bare Ru(0001) surface versus a methylated amorphous SiO<sub>2</sub> surface used to model SiOCH, with 2.8 Si-CH<sub>3</sub> and 1.4 OH per nm², initial uptake of bis(ethylcyclopentadienyl)ruthenium after the inhibitor butanal (100 Pa; a full layer wherever it stays), 10 Pa precursor partial pressure by transition-state theory on r2SCAN+rVV10 (no better than guessing on published processes) (remark: this method missed its lab check on sticking probabilities; first steps on ideal surfaces, not a film's selectivity; one patch of a glass that a learned potential made; the limits are for a further step that takes 1 s or no time; the slab may have a lower form; this approach missed its lab check on selectivity; uptake on Ru(0001) is rough; uptake on SiOCH may be too high) → lower limit of the common logarithm of the Ru(0001)-to-SiOCH uptake-rate ratio at 150 °C 6.4, upper limit of log10(R_Ru(0001)/R_SiOCH) for uptake at 150 °C 10.4